Computed values

Crystal	Symmetry	Case	Functional	Remark	Result
am-Ga$_{2}$O$_{3}$	-	O atom (bonded to 3 Ga at 1.85 to 1.89 Å) (the lower in coupling of 2 such), defect-free, quenched sample 7	r2SCAN	such values missed their lab check; a learned potential made the glass	¹⁷O NMR quadrupolar coupling parameter C_Q 5.53 MHz; EFG asymmetry parameter η 0.25
unsupported (0001) nanosheet of 6 cation layers taken from the wurtzite polymorph of AlN (P6_3mc)	-	2×2 cell, with 1 × (OH⁻ added on the positive face and H⁺ added on the negative face) per 33 Å² cell	r²SCAN+rVV10	not checked against measurements; it may have no barrier to the lower form; only metastable	mean cation–N bond length for 4-coordinate N on the positively polarized surface 1.91 Å; mean QTAIM charge of N with 4 nearest-neighbour cations at the polarisation's positive face -2.42 e; average M–(μ_3-NH) bond length at the P+ surface 2.01 Å; average Bader charge q$_{B}$ of NH bridging 3 cations on the positively polarised face -1.62 e
hydroxylated hexagonal La2O3(0001), with 10.0 OH per nm²	-	O atom (in C6H19N3OTa; bonded to H and Ta, and to 2 La of the surface; donating an H bond to O) of the adsorbed product of the step O-Ta(NMe2)4* + H2O → O-Ta(NMe2)3(OH)* + HNMe2 (earlier: Ta(NMe2)5 binds at O-H and loses NMe2 as HNMe2), coverage 0.83 per nm²	HSE06 ΔSCF on r²SCAN+rVV10 geometries	its lab check passed, but had no case like this; one of several forms of this termination; the surface is metastable, as it has a lower form; the product may have lower forms; a little less sure, as it converged slowly	O 1s binding energy (referenced to the vacuum level of the adsorbate-free surface, calibrated to one measured line) 534.67 eV
CH$_{2}$CO* on Al/Ru-terminated RuAl(110)	-	-	r²SCAN+rVV10//rev-vdW-DF2	the same calculation in rev-vdW-DF2 missed its lab check on binding energies; some starts fell apart, so it may be short-lived; the slab's lower magnetic state isn't used	G$_{ads}$ (harmonic), 10 Pa, 200 °C -1.01 eV; G$_{ads}$ (harmonic), 10 Pa, 300 °C -0.74 eV; G$_{ads}$ (harmonic), 10 Pa, 400 °C -0.46 eV
N on O's site with added H near the interface of amorphous Al2O3 on amorphous In3GaZn2O8	-	6.9 Å into the amorphous In3GaZn2O8 from interface 1	HSE06	one site in one model; this method missed its lab check	isotropic part of the 14N hyperfine tensor at the atom with the largest spin, charge state +3 32.0 MHz
CO2 adsorbed on Si-terminated HfSi(210) (axes b < c < a)	-	-	rev-vdW-DF2	-	adsorption-induced change in zero-point energy 0.01 eV; q$_{ads}$ (Bader) -1.14 e; ΔΦ upon adsorption (1 adsorbate per 1.07 nm²) 0.49 eV; top harmonic vibrational frequency of the adsorbed species 1581 1/cm
(101) face of α-cristobalite (SiO$_{2}$) bearing 4.9 single silanols (≡Si–OH) per square nanometre	-	reaction O-AlMe(OiPr)* + H2O2 → O-Al(OMe)(OiPr)* + H2O (oxidant's insertion; following O-H* + AlMe2(OiPr) → O-AlMe(OiPr)* + CH4; the grafted Al is bonded to one O and one OH of the surface), 1.63 nm² cell	HSE06-D3(BJ)//r²SCAN+rVV10	not checked against measurements	pre-reaction adsorption energy (negative = energetically favorable) -0.81 eV; energy of the separated products relative to the separated reactants -3.72 eV; net energy change from isolated reactants to isolated products at the most favorable site examined -3.82 eV; net energy change for adsorption plus surface reaction, starting from separated reactants and excluding product desorption -4.18 eV; ΔE$_{des}$ (gaseous product) 0.47 eV
Si(100)-(2×1) with one OH and one H coadsorbed on each dimer in a non-alternating arrangement along the row	-	Cl atom (in Cl2P; bonded to P; one of 2 alike) of reacted PCl3 (split into Cl2P (on Si) and Cl (on Si)), coverage 0.85 per nm²	PBEsol ΔSCF on r²SCAN+rVV10 geometries	its lab check passed, but had no case like this; the surface is metastable, as it has a lower form; other products may be lower	Cl 2p3/2 binding energy (referenced to the vacuum level of the adsorbate-free surface, calibrated to one measured line) 204.04 eV
amorphous In-Ga-Zn oxide (In:Ga:Zn = 3:2:1)	-	O atom (bonded to 2 In and 1 Zn at 1.89 to 2.07 Å), defect-free, quenched sample 8	HSE06 on r²SCAN geometries	such values missed their lab check; a learned potential made the glass	¹⁷O NMR quadrupolar coupling parameter C_Q 4.41 MHz
zinc-blende ZnSe	F-43m	-	HSE06	-	radial distance R of the 4 nearest Zn atoms from Se 2.47 Å; harmonic selenium–zinc stretch constant for the 4 closest zinc atoms 3.8 eV/Å²
Co	Fm-3m	A step (close-packed, with a square microfacet) on the (111) surface, unreconstructed, one layer high, from the vicinal (112) surface with terraces 5.7 Å wide, for the Co atom with 9 neighbours within 2.94 Å	PBEsol	-	atomic shift from the bulk-truncated position perpendicular to the vicinal plane (positive toward the vacuum) -0.06 Å; mean bond-length relaxation (d − d$_{bulk}$)/d$_{bulk}$ -1.2 %; centroid of the occupied d-projected DOS with respect to E$_{F}$ -2.11 eV; local magnetic moment 1.70 μB
bixbyite In2O3	Ia-3	Mo on In's site next to interstitial O, in its lowest form at each charge	HSE06	the supercell may bias an open shell's anisotropy; not checked against measurements	defect level E(+1/0) − E$_{v}$, hydrostatic strain with ΔV/V₀ = -1.5% 2.316 eV; defect level E(+1/0) − E$_{v}$, hydrostatic strain with ΔV/V₀ = +1.5% 2.330 eV; (+1/0) transition level above the valence band maximum under -2% biaxial (001) in-plane strain, for the lowest-energy orientation 2.299 eV; (+1/0) transition level above the valence band maximum under +2% biaxial (001) in-plane strain, for the lowest-energy orientation 2.356 eV; defect level E(+1/0) − E$_{v}$ in the most stable orientation, uniaxially stressed along [110] to -1% strain 2.327 eV; defect level E(+1/0) − E$_{v}$ in the most stable orientation, uniaxially stressed along [110] to +1% strain 2.329 eV